{"formula": "Co2CuPt", "sg": "Pmmm, no. 47", "xc": "DFT (LDA)", "minimum optical phonon frequency ω_min at the Γ point (imaginary modes negative) [cm⁻¹]": 114.8}
{"formula": "Ba2SrRuSe6", "sg": "R-3", "xc": "MACE-MPA-0 (machine-learned potential)", "elastic stiffness coefficient c11 [GPa]": 70.97, "elastic stiffness coefficient c12 [GPa]": 43.86, "elastic stiffness coefficient c13 [GPa]": 25.86, "elastic stiffness coefficient c33 [GPa]": 34.05, "elastic stiffness coefficient c44 [GPa]": 7.79}
{"formula": "Cl5Cs2In", "sg": "P4/mmm, no. 123", "case": "+0.5% uniaxial strain parallel to [100]", "xc": "DFT-r2SCAN", "mean atomic volume [A^3/atom]": 36.3}
{"formula": "AsSe5Zr4", "sg": "C2/m, no. 12", "case": "under biaxial strain of +1.2% in the (001) plane", "xc": "DFT-r2SCAN", "computed bandgap energy [eV]": 0.00}
{"formula": "Ga2In2SeTe3", "sg": "R3m, no. 160", "case": "under biaxial strain of -3.6% in the (0001) plane", "xc": "DFT-r2SCAN", "average in-plane normal stress (+ tensile, − compressive) [GPa]": -3.081}
{"formula": "Ag4Ga4S6TeSe", "sg": "P1", "xc": "DFT-PBEsol", "effective mass of electrons [m0]": 0.11}
{"formula": "AuInO2", "sg": "P63/mmc", "xc": "DFT-r2SCAN", "computed minimum direct band gap [eV]": 1.347}
{"formula": "C2Mg2NbZr3", "sg": "P-6m2, no. 187", "xc": "DFT-HSE06", "computed bandgap energy [eV]": 0.00}
{"formula": "CdHgSe2", "sg": "P4/mmm, no. 123", "xc": "DFT-HSE06", "electronic density of states near the Fermi level (within about 0.4 eV) [states/eV per atom]": 0.279}
{"formula": "CuSe4V2", "sg": "C2/m, no. 12", "xc": "DFT-HSE06", "mean atomic volume [A^3/atom]": 17.8}
{"formula": "Ag2GeS3", "sg": "Cmc2_1, no. 36", "xc": "DFT-HSE06", "longest Ag–neighbour distance in the first coordination sphere [angstrom]": 2.625}
{"formula": "Mg2Te3Zn", "sg": "Immm, no. 71", "xc": "DFT (LDA)", "remark": "doubtful: it includes the strain energy of another functional's geometry", "E_f [eV atom⁻¹]": -0.57}